Calculated properties

compound	space group	functional	average distance d$_{avg}$ from Ti to the 11 nearest atoms [angstrom]
ordered TiTaSi$_{1.5}$Ge$_{0.5}$	No. 6	PBE	2.805